Computed values

crystal; symmetry; case; method; remark; defect formation enthalpy ΔH_f [eV]
BaCuSn; P-6m2; neutral Sn interstitial, 24-atom cell, from the pure elements; HSE; doubtful: it includes the strain energy of another functional's geometry; 0.05